1. a-SiO2 with a surface OH coverage of 4.1 per nm², reaction [C4H9O3P]H* + Hf(MeCp)2Me(OMe) → [C4H9O3P]Hf(MeCp)2(OMe)* + CH4 (Hf(MeCp)2Me(OMe) = methoxo(methyl)bis(methylcyclopentadienyl)hafnium) at a full inhibitor layer of butylphosphonic acid (bound by BuPO3H2 + OH* → PC4H10O3* + H2O; 3.4 per nm²), less one molecule per cell,, simulation cell cross-section 1.45 nm²: ωB97M-V//r²SCAN+rVV10 (remark: not checked against measurements; one patch of a glass that a learned potential made; the slab has a lower form) adsorbed-product state energy with respect to the isolated reactants -2.54 eV, reaction energy to the fully separated products, referenced to the separated reactants -2.26 eV
2. BuSH adsorbed on bare cubic TaN(100), distorted, not dissociated, surface concentration 0.65E14 cm-2: rev-vdW-DF2 (remark: the same calculation in r2SCAN+rVV10 missed its lab check; the thin slab distorts; the surface is metastable, as it has a lower form) E_ads (negative for stable adsorption) -1.25 eV
3. reaction acac* + HI* → Hacac* + I* on Co(0001), Hacac: acetylacetone (enol), acac: acetylacetonate: harmonic transition-state theory on optB88-vdW//rev-vdW-DF2 (remark: the same calculation in rev-vdW-DF2 missed its lab check on barriers; no saddle, as the path falls straight to the products) log10 of the forward rate constant in site⁻¹ s⁻¹ at 200 °C and unit coverages 11.9, log10 of the forward rate constant in site⁻¹ s⁻¹ at 300 °C and unit coverages 12.0, log10 of the forward rate constant in site⁻¹ s⁻¹ at 400 °C and unit coverages 12.1, 300 °C reverse rate constant per site at unit coverages, log10(k/s⁻¹) 1.5
4. (100)-oriented MgO with a clean surface, reaction Mg* + 2 HCl(g) + CO(g) → Mg vacancy holding 2 H + MgCl2(CO)(g) at a top Mg atom (originally bonded to 5 O), 1.41 nm^2 surface supercell: RPBE//r²SCAN+rVV10 (remark: not checked against measurements) overall ΔE per removed atom 0.48 eV
5. reaction cyclo[CH(SiI3)CHCHCHCH]* → cyclo[CH(SiI2)CHCHCHCH]* + I* on Si-terminated hexagonal MoSi2(10-11): rev-vdW-DF2 (remark: not checked against measurements; the surface itself rearranges) energy of reaction with all species adsorbed separately -1.13 eV
6. Si(100)-(2×1), with one Cl on each dimer atom, recoil ejection of Cl from the surface, kick 25° from the outward normal at a random open azimuth to the Cl atom, which has 1 Cl-Si bond to the surface and is outermost, 1.18 nm² cell at 0 K: r2SCAN (remark: this method missed its lab check on differences between elements' cohesive energies) vertical dissociation energy for removing a neutral chlorine atom at fixed geometry 4.06 eV
7. Cl-doped SnO2 (P42/mnm, 3.12% of O sites substituted, 1.7×10²¹ cm⁻³), periodic dopants (q = 0, site sym. mm2), undoped r2SCAN cell, w/o SOC: HSE06 on r²SCAN geometries (remark: this method missed its lab check; another form is close in energy, and other methods may prefer it) theoretical change in Eg on adding as many electrons to the undoped host in jellium -0.156 eV, upward shift of the absorption onset energy (pristine host, same electron density, uniform neutralising background) 1.752 eV, optical mass of the pristine host at the same free-electron density with compensating jellium 0.418 mₑ, Drude plasma frequency of the pristine host with the same electron concentration and a uniform compensating background 2.38 eV
8. AlN(10-10), with one OH on each top Al and one H on each top N, after adsorbing 8.6 HCl per nm², reaction HCl(g) → HCl(surface, split or whole), 0.93 nm^2 surface supercell: rev-vdW-DF2//r²SCAN+rVV10 (remark: not checked against measurements; a rebuilt layer, which a real surface needn't reach; the starting surface has a lower form) average reaction energy from zero to this coverage -1.05 eV, mean ΔE_rxn from 6.5 nm⁻² up to this coverage -0.58 eV
9. hafnium diarsenide (HfAs2) in No. 62, DFT-r2SCAN optimised structure, b0 < a0 < c0: PBEsol + Boltzmann transport with a constant mean free path (remark: the same calculation in r2SCAN missed its lab check; a component's sign depends on the scattering that is assumed; so anisotropic that a polycrystal's value can lie far from the mean) weak-field ordinary Hall coefficient at 295 K with the magnetic field along the a axis 61.8 ×10⁻¹⁰ m³/C, ordinary RH at 295 K (H ∥ b, low-field limit, negative if electron-like) -75.3 ×10⁻¹⁰ m³/C, ordinary part of the weak-field Hall coefficient at 295 K for H//c (RH < 0 if electron-like) -18.3 ×10⁻¹⁰ m³/C, orientationally averaged weak-field ordinary Hall coefficient at 295 K -10.6 ×10⁻¹⁰ m³/C
10. clean TiN (100) facet, reaction Ru(dmbd)(CO)3 → Ru(dmbd)(CO)2* + CO* (Ru(dmbd)(CO)3 = tricarbonyl(2,3-dimethylbutadiene)ruthenium) at a full inhibitor layer of trimethoxy(propyl)silane (bound by Si(nPr)(OMe)3 → SiC5H13O2* + CH3O*; 1.7 per nm²), simulation cell cross-section 1.78 nm²: r²SCAN+rVV10 (remark: not checked against measurements) adsorbed-product state energy with respect to the isolated reactants 0.14 eV
11. single Mo adatom on the Ru_0.75Pd_0.25 top layer of Ru(0001): PBEsol (remark: not checked against measurements; the added element's arrangement is assumed) minimum activation energy for surface diffusion by hopping 1.517 eV
12. pristine surface of amorphous InGaZnO4, Hf atom (bonded to 4 Cl, and to 2 O of the surface) of intact adsorbed HfCl4, at a coverage of 0.86/nm²: r²SCAN on r²SCAN+rVV10 geometries (remark: one small patch, and a learned potential made the glass) Hf Bader charge (ground state) 2.50 e, final-state partial charge on Hf from Bader analysis, including the charge of the core hole 2.53 e, increase in the adsorbate's Bader electron population with the core hole (an overestimate of the charge transfer) 0.39
13. C2H6 adsorbed on hydroxylated hexagonal La2O3(0001), with 10.0 OH per nm², coverage 0.83 per nm², intact: r²SCAN+rVV10 (remark: one of several forms of this termination; the surface is metastable, as it has a lower form) Bader charge on the adsorbate (net, positive for electron loss) -0.01 e, E_vac(after adsorption) − E_vac(before adsorption) -0.03 eV
14. a-In-Zn-O (cation ratio In:Zn = 2:1), In atom (bonded to 6 O; to 5 O without the defect; 3.73 Å from the defect) at an O vacancy holding one H (charge +1; as H on metal; the missing O was bonded to 3 In; nearest metals In at 2.0 Å, In at 2.1 Å, In at 2.8 Å, In at 3.3 Å and In at 3.7 Å): r2SCAN (remark: not checked against measurements; a learned potential made the glass; without the cell's charged background, about 0.2 eV higher per unit of positive charge; with the core hole its sign may differ) In 1s XPS binding energy shift (initial-state approximation) referenced to the mean of all In sites in the defect-free film -0.03 eV, initial-state chemical shift of the In 1s XPS binding energy from the same atom's defect-free value -0.23 eV
15. TiI4* + AlI2* -> AlI3* + TiI3* on Al-terminated Al3Ti (110): rev-vdW-DF2 (remark: close to its periodic image, so may depend on the cell's size; further bonds break past the saddle) transition-state Ti–I bond length for the bond being broken 3.42 Å, forming I-Al bond distance at the TS 2.75 Å, rigid-slab imaginary frequency at the first-order saddle point, given as a positive number 13 cm⁻¹, net Bader charge of the adsorbate at the transition state -1.85 e, ZPE(TS) − ZPE(reactant state) -0.01 eV
16. Ga3Ti2 in No. 83: r2SCAN a-axis length 6.240 Å, cell length c 3.978 Å [lab value: a = 6.284, c = 4.01 Å (Ga3Ti2 type (tP10), X-ray powder diffraction)]
17. TiO2(101) (anatase, clean surface), ordered monolayer of the thiol C2H6S (R-SH → RS* + H*, R = ethyl, H* on a surface anion), molecular coverage 2.58 nm⁻², 1 per periodic cell: rev-vdW-DF2 (remark: this kind of calculation missed its lab check; protons moved, so the layer isn't quite the equation's product) ML thickness (top atom of uncoated substrate to top atom of film, leaving out H) 2.8 Å
18. t-phase (P42/nmc) ZrO2 with Ce dopants on 12.5% of cation sites filling adjacent cation planes in turn, planes normal to b in the polar phase, unstrained Zr28Ce4O64 supercell: r²SCAN+rVV10 shortest edge length of the pseudo-cubic unit cell 5.128 Å, intermediate pseudocubic lattice constant 5.131 Å, longest cell edge in the pseudocubic setting 5.232 Å
19. near-interface N-Ga3 dangling bond for Al2SiO5 on GaN(0001), 1.1 Å into the GaN from interface 2, the N face, (000-1), of GaN against Al2SiO5, total charge 0, reaction: N• + H2 → N-H + H: r2SCAN (remark: one path at one site in one model; the released atom ends up bonded, not free; not checked against measurements) ΔEFS vs. DB⁰ + H2(g) -0.05 eV, total-energy change from separated reactants to separated products -0.12 eV
20. In-Ga-Zn oxide (amorphous, 10:1:1 metal atomic ratio), In atom (bonded to 5 O and 1 H; to 6 O without the defect; 2.21 Å from the defect) at an O vacancy holding one H (charge -1; as H on metal; the missing O was bonded to 4 In; nearest metals In at 2.2 Å, In at 2.2 Å, In at 2.2 Å, In at 2.3 Å and In at 3.6 Å): HSE06 on r²SCAN geometries (remark: such values missed their lab check, which had only other elements; a learned potential made the glass; it may ionize in a larger cell; metals trap two of the electrons, and in HSE06 such forms are almost never as stable as charge +1; the sign means little, as η is near 1) ¹¹⁵In nuclear quadrupole coupling constant (C_Q) -240 MHz
21. gaseous CoMe(CO)4, name: tetracarbonyl(methyl)cobalt: ωB97M-V//ωB97X-D3(BJ) carbon 2p content of the orbital containing the added electron in the rearranged negative ion 41 %, oxygen 2p content of the orbital containing the added electron in the rearranged negative ion 22 %, cobalt 3d content of the orbital containing the added electron in the rearranged negative ion 13 %, carbon 2s content of the orbital containing the added electron in the rearranged negative ion 11 %, part of the additional electron's orbital in the structurally rearranged anion not attributable to the isolated atoms' occupied shells 8 %, RMS radius of the excess-electron orbital in the rearranged anion 2.2 Å
22. Ir(111), with a quarter layer of O in fcc hollows (2×2), after adsorbing 3.9 Cl per nm², reaction Cl(g) → Cl(surface), 1.02 nm^2 surface supercell: rev-vdW-DF2//r²SCAN+rVV10 (remark: r2SCAN+rVV10 missed its lab check) average reaction energy from zero to this coverage -2.93 eV
23. isolated slab with 6 metal-atom layers built from bulk ferroelectric Pca21 Hf0.5Zr0.5O2 in the (010) orientation, polarization along the c axis, alternating Hf/Zr layers, bare surfaces: PBEsol on r²SCAN+rVV10 geometries (remark: not checked against measurements) surface energy γ (mean of both faces) 1.8 J m⁻², E − E(bulk monoclinic P21/c) 553.9 meV per cation, parent-crystal ΔE vs. bulk monoclinic (P21/c) 55.2 meV per cation, absolute electrostatic potential energy difference between the vacuum regions on either side of the slab 0.00 eV
24. In-Ga-Zn oxide (amorphous, 1:1:2 metal atomic ratio), O atom (bonded to 2 Ga and 1 Zn; 3.11 Å from the defect) at an O vacancy (charge 0; the missing O was bonded to 2 Ga and 1 Zn; nearest metals Ga at 1.5 Å, Ga at 1.8 Å, Ga at 3.2 Å, Zn at 3.3 Å and Zn at 3.4 Å): r2SCAN (remark: such values missed their lab check; a learned potential made the glass; includes a lasting rearrangement of the glass) electric quadrupole coupling constant C_Q of the O-17 nucleus 4.47 MHz, EFG asymmetry parameter η 0.76